Calculated properties

monoclinic BiNa2Rb4As (space group C2/m) by MACE-MPA-0 (machine-learned potential) → Hill shear modulus 6.22 GPa, VRH Young's modulus 15.38 GPa, max. Γ phonon freq. (computed cell) 141.9 cm^-1, formation energy referenced to the P63/mmc phases of Rb2NaBi and Rb2NaAs 9.154 meV/atom, Poisson's ratio from the Hill-averaged bulk and shear moduli 0.236, longitudinal wave speed c_L in a polycrystal 2.329 km/s
monoclinic Al2CoPt2Pd4 (space group Cm) by PET-OMat-S (machine-learned potential) → Hill shear modulus 50.75 GPa, VRH Young's modulus 138.3 GPa, max. Γ phonon freq. (computed cell) 320.9 cm^-1, formation energy referenced to the Fmmm phases of Pd6CoAl2 and Pt6CoAl2 -8.772 meV/atom, Poisson's ratio from the Hill-averaged bulk and shear moduli 0.363, longitudinal wave speed c_L in a polycrystal 4.471 km/s
triclinic V2NiF12 (space group P-1) by rVV10 → Hill shear modulus 17.07 GPa, VRH Young's modulus 41.42 GPa, maximum atom-resolved spin moment 1.681 Bohr magnetons, Poisson's ratio from the Hill-averaged bulk and shear moduli 0.213
monoclinic TlThTe2Br (space group P2_1/m) by PET-OMat-S (machine-learned potential) → Hill shear modulus 7.16 GPa, VRH Young's modulus 18.59 GPa, Poisson's ratio from the Hill-averaged bulk and shear moduli 0.297, longitudinal wave speed c_L in a polycrystal 1.999 km/s, shear sound speed (polycrystalline) 1.074 km/s, Debye temperature from elastic constants 103.3 K
orthorhombic Al4InCd3Sc4Ag4 (space group Immm) by PET-MAD-S 1.6 (machine-learned potential) → Hill shear modulus 33.77 GPa, VRH Young's modulus 88.00 GPa, max. Γ phonon freq. (computed cell) 274.0 cm^-1, formation energy referenced to the Pmmm phases of AgScInAl and AgScCdAl 0.903 meV/atom, Poisson's ratio from the Hill-averaged bulk and shear moduli 0.303, longitudinal wave speed c_L in a polycrystal 4.351 km/s
trigonal Cd2RbCsP2 (space group P-3m1) by PET-MAD-S 1.6 (machine-learned potential) → Hill shear modulus 21.89 GPa, VRH Young's modulus 53.52 GPa, elastic stiffness c11 87.14 GPa, elastic stiffness c12 25.72 GPa, elastic stiffness c13 11.13 GPa, elastic stiffness c33 42.26 GPa
MoRuNi (space group P21/m) by PET-OMat-S (machine-learned potential) → Hill shear modulus 98.70 GPa, VRH Young's modulus 261.5 GPa, Poisson's ratio from the Hill-averaged bulk and shear moduli 0.325, longitudinal wave speed c_L in a polycrystal 6.003 km/s, shear sound speed (polycrystalline) 3.058 km/s, Debye temperature from elastic constants 429.4 K
Cr3Si-type PtMo3 by EAM (force field) → Hill shear modulus 106.0 GPa, VRH Young's modulus 279.9 GPa, elastic stiffness c11 441.7 GPa, elastic stiffness c12 169.4 GPa, elastic stiffness c44 89.58 GPa, Poisson's ratio from the Hill-averaged bulk and shear moduli 0.321
TaPO5 (space group P4/nmm) by DFT (r2SCAN) → Hill shear modulus 76.32 GPa, VRH Young's modulus 195.7 GPa, elastic stiffness c11 378.1 GPa, elastic stiffness c12 61.15 GPa, elastic stiffness c13 82.26 GPa, elastic stiffness c33 193.7 GPa
triclinic Pd4Ge4SeS3 (space group P1) by PET-OMat-S (machine-learned potential) → Hill shear modulus 48.77 GPa, VRH Young's modulus 126.5 GPa, max. Γ phonon freq. (computed cell) 312.4 cm^-1, formation energy referenced to the Pca21 phases of PdGeS and PdGeSe 6.073 meV/atom, Poisson's ratio from the Hill-averaged bulk and shear moduli 0.297, longitudinal wave speed c_L in a polycrystal 4.967 km/s
monoclinic Al2SeSCl2 (space group Pm) by HSE06+D3 → Hill shear modulus 11.13 GPa, VRH Young's modulus 28.35 GPa, formation energy referenced to the P3m1 phases of AlSCl and AlSeCl 2.552 meV/atom, Poisson's ratio from the Hill-averaged bulk and shear moduli 0.274
Zn7S3Se4 (space group Imm2) by Stillinger-Weber (force field) → Hill shear modulus 29.76 GPa, VRH Young's modulus 79.01 GPa, max. Γ phonon freq. (computed cell) 455.0 cm^-1, Poisson's ratio from the Hill-averaged bulk and shear moduli 0.327, longitudinal wave speed c_L in a polycrystal 4.920 km/s, shear sound speed (polycrystalline) 2.493 km/s
Mg2GeSiO6 (space group P21/c) by SevenNet-l3i5+D3(BJ) (machine-learned potential) → Hill shear modulus 129.5 GPa, VRH Young's modulus 321.0 GPa, Poisson's ratio from the Hill-averaged bulk and shear moduli 0.239, longitudinal wave speed c_L in a polycrystal 9.000 km/s, shear sound speed (polycrystalline) 5.268 km/s, Debye temperature from elastic constants 844.6 K
tetragonal Ag4Cl2IBr (space group I-4) by PET-OMAD-S (machine-learned potential) → Hill shear modulus 3.78 GPa, VRH Young's modulus 10.95 GPa, max. Γ phonon freq. (computed cell) 190.0 cm^-1, formation energy referenced to the I-42d phases of Ag2ClBr and Ag2ClI -0.240 meV/atom, Poisson's ratio from the Hill-averaged bulk and shear moduli 0.449, longitudinal wave speed c_L in a polycrystal 2.795 km/s
rhombohedral Al2Ga4N3As3 (space group R3) by SevenNet-l3i5 (machine-learned potential) → Hill shear modulus 16.71 GPa, VRH Young's modulus 45.49 GPa, elastic stiffness c11 62.83 GPa, elastic stiffness c12 40.31 GPa, elastic stiffness c13 42.80 GPa, elastic stiffness c33 148.6 GPa
NiSi (space group Pmmn) by SevenNet-0 (machine-learned potential) (remark: doubtful: it relaxed to a cell whose proportions differ from the given one's by over 8%) → Hill shear modulus 31.95 GPa, VRH Young's modulus 90.20 GPa, elastic stiffness c11 164.6 GPa, elastic stiffness c12 161.5 GPa, elastic stiffness c13 145.2 GPa, elastic stiffness c33 376.4 GPa [experimental value: NiSi (Pnma): Young's modulus 132 GPa (average in polycrystalline thin film)]
Sc6MoAs2 (space group P-62m) by PET-OMAD-S (machine-learned potential) → Hill shear modulus 41.14 GPa, VRH Young's modulus 105.5 GPa, elastic stiffness c11 132.0 GPa, elastic stiffness c12 65.25 GPa, elastic stiffness c13 58.33 GPa, elastic stiffness c33 105.5 GPa
tetragonal ordered Cs0.2Rb0.8Br (space group I4/mmm) by PET-OMat-S (machine-learned potential) → Hill shear modulus 5.98 GPa, VRH Young's modulus 15.31 GPa, elastic stiffness c11 19.10 GPa, elastic stiffness c12 11.23 GPa, elastic stiffness c13 4.50 GPa, elastic stiffness c33 25.99 GPa
triclinic Al5Ag4 (space group P-1) by EAM (force field) → Hill shear modulus 29.37 GPa, VRH Young's modulus 80.61 GPa, Poisson's ratio from the Hill-averaged bulk and shear moduli 0.372, longitudinal wave speed c_L in a polycrystal 4.801 km/s, shear sound speed (polycrystalline) 2.166 km/s, Debye temperature from elastic constants 284.6 K
trigonal AlInPSb (space group P3m1) by DFT-PBEsol → Hill shear modulus 28.46 GPa, VRH Young's modulus 73.49 GPa, elastic stiffness c11 100.2 GPa, elastic stiffness c12 42.15 GPa, elastic stiffness c13 30.53 GPa, elastic stiffness c33 121.6 GPa
tetragonal Ga3MgCa (space group I-4m2) by MACE-MPA-0 (machine-learned potential) → Hill shear modulus 25.14 GPa, VRH Young's modulus 62.89 GPa, elastic stiffness c11 69.08 GPa, elastic stiffness c12 26.52 GPa, elastic stiffness c13 26.60 GPa, elastic stiffness c33 81.66 GPa
monoclinic BaP3 (space group C2/m) by DFT (r2SCAN) → Hill shear modulus 25.59 GPa, VRH Young's modulus 64.74 GPa, Poisson's ratio from the Hill-averaged bulk and shear moduli 0.265, longitudinal wave speed c_L in a polycrystal 4.570 km/s, shear sound speed (polycrystalline) 2.584 km/s, Debye temperature from elastic constants 292.9 K
Sc3AlN4 (space group P-43m) by PET-OMat-S (machine-learned potential) → Hill shear modulus 54.10 GPa, VRH Young's modulus 144.5 GPa, formation energy referenced to the F-43m phases of AlN and ScN 69.58 meV/atom, Poisson's ratio from the Hill-averaged bulk and shear moduli 0.336, longitudinal wave speed c_L in a polycrystal 8.110 km/s, shear sound speed (polycrystalline) 4.034 km/s
AuCu5Sn6 (space group P-3m1) by SevenNet-0 (machine-learned potential) → Hill shear modulus 15.99 GPa, VRH Young's modulus 44.86 GPa, elastic stiffness c11 92.63 GPa, elastic stiffness c12 76.70 GPa, elastic stiffness c13 59.92 GPa, elastic stiffness c33 110.8 GPa